First-principles data

With r2SCAN with semicore states, we obtain for an O atom (bonded to 3 Ga at 1.87 to 1.90 Å) in amorphous mixed oxide of indium, gallium and zinc in the atomic proportions 2:2:1 (undefected host, quenched structure no. 2) (remark: such values missed their lab check; a learned potential made the glass) a ¹⁷O quadrupole coupling C_Q (eQV_zz/h) of 5.80 MHz.
Calculations on an O atom (bonded to 1 In, 1 Ga and 1 Zn at 1.84 to 2.13 Å) in non-crystalline InGaZnO4 (undefected host, quenched structure no. 8) with DFT-r2SCAN (remark: such values missed their lab check; a learned potential made the glass; the sign means little, as η is near 1) yield a ¹⁷O quadrupole coupling C_Q (eQV_zz/h) of 3.48 MHz and an asymmetry parameter η of the electric field gradient tensor of 0.90.
With HSE06 on r2SCAN geometries, we obtain for an O atom (bonded to 1 In and 2 Ga; to 2 In and 2 Ga without the defect; 2.77 Å from the defect) at an O vacancy (charge +2; the missing O was bonded to 2 In and 2 Ga; nearest metals Ga at 2.2 Å, In at 2.3 Å, In at 2.5 Å, Ga at 2.8 Å and Zn at 3.3 Å) in amorphous In-Ga-Zn oxide (In:Ga:Zn = 4:1:1) (remark: such values missed their lab check; a learned potential made the glass; includes a lasting rearrangement of the glass) a ¹⁷O quadrupole coupling C_Q (eQV_zz/h) of 4.09 MHz.
With DFT-r2SCAN, we obtain for an O atom (bonded to 4 Zn; 3.78 Å from the defect) at an O vacancy holding one H (charge -1; as H on metal; the missing O was bonded to 1 In and 3 Zn; nearest metals In at 1.4 Å, Zn at 1.8 Å, Zn at 2.1 Å, Zn at 2.7 Å and Zn at 3.3 Å) in a-In-Zn-O (cation ratio In:Zn = 1:3) (remark: such values missed their lab check; a learned potential made the glass; it may ionize in a larger cell; metals trap two of the electrons, and in HSE06 such forms are almost never as stable as charge +1) a ¹⁷O quadrupole coupling C_Q (eQV_zz/h) of 3.33 MHz and an asymmetry parameter η of the electric field gradient tensor of 0.46.
With LAK on r2SCAN geometries, we obtain for an O atom (bonded to 2 In and 2 Ga; 3.18 Å from the defect) at an O vacancy (charge +2; the missing O was bonded to 3 Ga; nearest metals Ga at 1.7 Å, Ga at 2.1 Å, Ga at 2.2 Å, Ga at 2.4 Å and Ga at 3.2 Å) in amorphous In-Ga oxide (In:Ga = 1:5) (remark: such values missed their lab check; a learned potential made the glass) a ¹⁷O quadrupole coupling C_Q (eQV_zz/h) of 1.81 MHz.
With LAK on r2SCAN geometries, we obtain for an O atom (neighbours Ga at 1.89 Å (which has 4 O), Zn at 1.97 Å (4 O), Zn at 2.01 Å (4 O), Zn at 2.04 Å (4 O); 2.21 Å from the defect) at an O vacancy (charge +2; the missing O was bonded to 2 Ga and 1 Zn; nearest metals Ga at 1.7 Å, Zn at 1.9 Å, Ga at 1.9 Å, Zn at 3.3 Å and In at 3.3 Å) in amorphous mixed oxide of indium, gallium and zinc in the atomic proportions 1:1:2 (remark: such values missed their lab check; a learned potential made the glass; the structure isn't a minimum in HSE06; includes a lasting rearrangement of the glass) a ¹⁷O quadrupole coupling C_Q (eQV_zz/h) of 2.38 MHz and an asymmetry parameter η of the electric field gradient tensor of 0.53.
With HSE06 on r2SCAN geometries, we obtain for an O atom (bonded to 1 In and 2 Ga at 1.82 to 2.44 Å) in a-In-Ga-O (cation ratio In:Ga = 1:1) (undefected host, quenched structure no. 4) (remark: such values missed their lab check; a learned potential made the glass) a ¹⁷O quadrupole coupling C_Q (eQV_zz/h) of 5.29 MHz.
With DFT-r2SCAN, we obtain for an O atom (bonded to 4 In; 3.09 Å from the defect) at an O vacancy holding two H (charge 0; as two H on metals; the missing O was bonded to 3 In; nearest metals In at 1.9 Å, In at 2.1 Å, In at 2.1 Å, In at 3.7 Å and In at 3.7 Å) in a-In-Ga-O (cation ratio In:Ga = 3:1) (remark: such values missed their lab check; a learned potential made the glass) a ¹⁷O quadrupole coupling C_Q (eQV_zz/h) of -1.54 MHz and an asymmetry parameter η of the electric field gradient tensor of 0.84.